Computed values

Calculations on Na3LiNb4O12 (C2) with PBEsol (remark: doubtful: the cell and its end members may not have kept one structure) yield an enthalpy of mixing ΔH_mix from the C2/c end members LiNbO3 and NaNbO3 of -4.119 meV per atom.